Calculated properties

monoclinic HfO2 (P21/c), Lu on Hf's site next to Ti on Hf's site, charge +2, spin 3/2, about C1 symmetry, nucleus: Ti with 7 O at 1.83 to 2.21 Å, part of the defect, 2.12 Å from the atom with the most spin
functional: PBEsol on HSE06 geometries
remark: not checked against measurements
e²qQ/h of ⁴⁷Ti: -31.6 MHz